CaTiIrAl (P4/nmm)
functional: TASK
calculated band gap: 0.00 eV

HfZrV2Se8 (P2/m), at 1 GPa
functional: rev-vdW-DF2
calculated band gap: 0.00 eV

TaPbSe2 (P63/mmc)
functional: HSE
calculated band gap: 0.00 eV
lab value: TaPbSe2 (P-6m2): band gap 0 eV (a metal, no gap)

Hf3NiO (Cmcm), keeping the Hf3NiN lattice
functional: HSE
calculated band gap: 0.00 eV